trigonal MnO2 (P-31m, #162); r²SCAN+U; computed direct band gap: 1.17 eV; vs measured: MnO2 (β, P42/mnm): band gap 0.26 eV
In2O(PO4) (P-1); DFT-HSE06; computed direct band gap: 3.60 eV